When hexagonal Ti3N2S (P63/mmc) is calculated with r2SCAN, the average QTAIM charge of Ti is 1.70 e, the average QTAIM charge of N is -1.86 e and the average QTAIM charge of S is -1.37 e.
We ran r2SCAN on FeCo3P4 (Pm) and found that its average QTAIM charge of Fe is 0.36 e, its average QTAIM charge of Co is 0.23 e and its average QTAIM charge of P is -0.26 e.
We ran r2SCAN on Ru2Ge (Pnma) and found that its average QTAIM charge of Ru is -0.17 e and its average QTAIM charge of Ge is 0.34 e.
We ran r2SCAN on HfPd6Ge (Cmmm) and found that its average QTAIM charge of Hf is 1.84 e, its average QTAIM charge of Pd is -0.38 e and its average QTAIM charge of Ge is 0.46 e.
We ran r2SCAN on rhombohedral GeTa(PO4)3 (R3c) and found that its average QTAIM charge of Ge is 2.76 e, its average QTAIM charge of Ta is 3.18 e, its average QTAIM charge of P is 3.93 e and its average QTAIM charge of O is -1.48 e.
We ran r2SCAN on tetragonal NaYTe4O10 (P42/nbc) and found that its average QTAIM charge of Na is 0.88 e, its average QTAIM charge of Y is 2.29 e, its average QTAIM charge of Te is 2.38 e and its average QTAIM charge of O is -1.27 e.
We ran r2SCAN+rVV10 on PdTeI6 (C2/m) and found that its average QTAIM charge of Pd is 0.21 e, its average QTAIM charge of Te is 0.88 e and its average QTAIM charge of I is -0.18 e.
When cubic Mg6MnSe8 (Fm-3m) is calculated with r2SCAN, the average QTAIM charge of Mg is 1.69 e, the average QTAIM charge of Mn is 1.21 e and the average QTAIM charge of Se is -1.42 e.
We ran r2SCAN on monoclinic Ag3F5 (C2/m) and found that its average QTAIM charge of Ag is 1.12 e and its average QTAIM charge of F is -0.67 e.
When hexagonal PrCrGe3 (P63/mmc) is calculated with r2SCAN, the average QTAIM charge of Pr is 1.55 e, the average QTAIM charge of Cr is 0.69 e and the average QTAIM charge of Ge is -0.75 e.
When tetragonal CuAu6Zn2 (P42/mnm) is calculated with r2SCAN, the average QTAIM charge of Cu is 0.37 e, the average QTAIM charge of Au is -0.29 e and the average QTAIM charge of Zn is 0.70 e.
We ran r2SCAN on Cu2AsSeS2 (Cmc21) and found that its average QTAIM charge of Cu is 0.57 e, its average QTAIM charge of As is 0.71 e, its average QTAIM charge of Se is -0.47 e and its average QTAIM charge of S is -0.69 e.
When trigonal Y2Ir12P7 (P-3) is calculated with r2SCAN, the average QTAIM charge of Y is 1.83 e, the average QTAIM charge of Ir is -0.34 e and the average QTAIM charge of P is 0.05 e.
We ran r2SCAN+U on monoclinic MnSeO4·H2O (C2/c) and found that its average QTAIM charge of Mn is 1.62 e, its average QTAIM charge of H is 0.65 e, its average QTAIM charge of Se is 2.99 e and its average QTAIM charge of O is -1.18 e.
We ran r2SCAN on rhombohedral KTl2Rh3F12 (R-3m) and found that its average QTAIM charge of K is 0.91 e, its average QTAIM charge of Tl is 0.92 e, its average QTAIM charge of Rh is 1.69 e and its average QTAIM charge of F is -0.65 e.
When orthorhombic MgAg2In2 (Pmmn) is calculated with r2SCAN, the average QTAIM charge of Mg is 1.56 e, the average QTAIM charge of Ag is -0.90 e and the average QTAIM charge of In is 0.12 e.
We ran r2SCAN on NbNi9Si2 (P4/mmm) and found that its average QTAIM charge of Nb is 1.28 e, its average QTAIM charge of Ni is -0.23 e and its average QTAIM charge of Si is 0.38 e.
When monoclinic BaYFe4O7 (C2) is calculated with r2SCAN+U, the average QTAIM charge of Ba is 1.58 e, the average QTAIM charge of Y is 2.25 e, the average QTAIM charge of Fe is 1.45 e and the average QTAIM charge of O is -1.38 e.
When monoclinic CaMg3Au (P21/m) is calculated with r2SCAN, the average QTAIM charge of Ca is 1.35 e, the average QTAIM charge of Mg is 0.60 e and the average QTAIM charge of Au is -3.14 e.
When SrMg2InSn2 (P-3m1) is calculated with r2SCAN, the average QTAIM charge of Sr is 1.38 e, the average QTAIM charge of Mg is 1.46 e, the average QTAIM charge of In is -0.53 e and the average QTAIM charge of Sn is -1.89 e.
We ran r2SCAN+rVV10 on triclinic C15H13N3O3 (P-1) and found that its average QTAIM charge of C is 0.15 e, its average QTAIM charge of H is 0.08 e, its average QTAIM charge of O is -0.73 e and its average QTAIM charge of N is -0.39 e.
We ran r2SCAN on tetragonal ScZr2Si2 (P4/mbm) and found that its average QTAIM charge of Sc is 1.35 e, its average QTAIM charge of Zr is 1.10 e and its average QTAIM charge of Si is -1.77 e.
We ran r2SCAN+rVV10 on Ba2RhZnN (P4/mmm) and found that its average QTAIM charge of Ba is 1.17 e, its average QTAIM charge of Rh is -0.32 e, its average QTAIM charge of Zn is -0.76 e and its average QTAIM charge of N is -1.27 e.
When cubic HfTaZn4 (F-43m) is calculated with r2SCAN, the average QTAIM charge of Hf is 1.30 e, the average QTAIM charge of Ta is 0.38 e and the average QTAIM charge of Zn is -0.42 e.